Simulation summary

GGA-PBEsol predicts that the point defect Te_Se (site 6 of 6) in monoclinic SnPSe3 in No. 7 (doped with 8.33% tellurium) has a mean distance from the doped site to its nearest neighbour of 2.465 Å.
r²SCAN gives the point defect Sb_Cu in beta-CuCNS in No. 186 (1 of 8 replaced) a mean distance from the doped site to its nearest neighbour of 2.214 Å and a change in volume per atom of 1.796 %.
r2SCAN+rVV10 predicts that Cl substituting for O (site 1 of 5) in CoC14N2H18O5 in Pm (1 in 5) has a mean distance from the doped site to its nearest neighbour of 1.805 Å and a change in volume per atom of 6.959 %.
GGA-PBEsol gives As substituting for O (site 3 of 4) in Bi2GeO5 in Cm (1 in 20) a mean distance from the doped site to its nearest neighbour of 2.349 Å and a change in volume per atom of 10.15 %.
HSE predicts that F substituting for O (site 1 of 4) in LaLuNb2O8 in P2 (1 in 16) (remark: doubtful: the cells may differ in a second way, such as a distortion that only some of them made, so their differences needn't come from the stated change) has a mean distance from the doped site to its nearest neighbour of 2.134 Å and a change in volume per atom of 1.295 %.
GGA-PBEsol predicts that the point defect S_O (site 3 of 3) in orthorhombic tungstia in No. 19 (1 of 24 replaced) has a mean distance from the doped site to its nearest neighbour of 2.316 Å.
r²SCAN gives the point defect Se_Br (next to 1 Li) in triclinic LiSnBr3 in No. 2 (1 of 18 replaced) (remark: doubtful: a label or description may not fit the structure that was computed) a mean distance from the doped site to its nearest neighbour of 2.580 Å.
r²SCAN predicts that the point defect As_O (site 3 of 3) in triclinic Ba2LaRuO6 in No. 2 (1 of 18 replaced) (remark: not the ground state) has a mean distance from the doped site to its nearest neighbour of 1.854 Å and a change in volume per atom of 3.461 %.